Simulation summary

GaMe3 adsorbed on a free monolayer of MoS2, molecular adsorbate, areal density 0.72 nm⁻² | r2SCAN+rVV10 | shortest non-bonded adsorbate Ga to surface S distance: 3.02 Å